Pt3SnGe2 (P6/mmm), using the SnCo3Ge2 cell parameters by PBEsol → lowest optical-branch frequency at the BZ center (negative for an imaginary mode) -101.1 1/cm
BaKSb (P63/mmc) by PET-OMat-S (machine-learned potential) → ΔE_f -0.66 eV/atom
NbTa2 (I4/mmm) by HSE06 → calculated bandgap 0.00 eV
Ru2SiP (P4/mmm) by HSE06 → calculated bandgap 0.00 eV
TaCoGe (P4/nmm), +1.5% uniaxial strain along [001] by HSE06 → lowest optical-branch frequency at the BZ center (negative for an imaginary mode) 90.24 1/cm
Al2Cs2As2S (C2/m), at 6 GPa by PET-OMat-S (machine-learned potential) → lowest optical-branch frequency at the BZ center (negative for an imaginary mode) 56.86 1/cm
Cs (R-3m) by r²SCAN+SOC → in-plane ρλ product 31.52 10⁻¹⁶ Ω m², (ρλ)_c 31.52 10⁻¹⁶ Ω m²
Cr3Si-type PtNb3 by r2SCAN → D(E) averaged from about 0.2 eV below to about 0.2 eV above E_F 1.263 states/eV per atom, Voigt–Reuss–Hill shear modulus 88.40 GPa, Hill Young's modulus E_H 233.6 GPa, C11 398.6 GPa, C12 126.9 GPa, C44 65.85 GPa
ordered In0.5Al0.5P0.25Sb0.75 (P3m1) by r2SCAN → unit-cell edge length a 4.375 Å, c-axis length 14.40 Å, ρ 4.731 g/cc, average distance from each atom to its closest neighbor 2.608 Å
BaZrAg (P4/nmm) by HSE06 → volume per atom 31.8 Å3/atom
ordered Ba1.5Sr0.5ZnAsSb (Pm) by PET-OMat-S (machine-learned potential) → ΔE_f -0.87 eV/atom
ordered Ba0.5Ca0.5S (R-3m) by r2SCAN → calculated bandgap 2.49 eV
Zn3BeSeTe3 (Pmm2) by PET-OMat-S (machine-learned potential) → volume per atom 26.2 Å3/atom
rucklidgeite (Bi2PbTe4) (R-3m) by LDA (remark: without LO-TO splitting) → maximum zone-center phonon frequency (no LO-TO splitting) 141 1/cm
ordered Hf0.5Zr0.5NbSi (I4mm) by vdW-DF-cx → D(E) averaged from about 0.2 eV below to about 0.2 eV above E_F 0.484 states/eV per atom
ordered Ta0.75Nb0.25As (C2) by r²SCAN+rVV10 (remark: doubtful: it includes the strain energy of another functional's geometry) → ΔE_f -0.68 eV/atom